r2SCAN+rVV10 gives one Ne atom in amorphous SiO2 (at one cell's lowest site, centred 2.87 Å from the nearest atom of the undisturbed glass, closest contact Ne to O 2.88 Å) (remark: not checked against measurements; a learned potential made the glass) a solution energy (from the free gas, negative if bound) of -0.15 eV and a zero-point correction to the solution energy of 0.01 eV.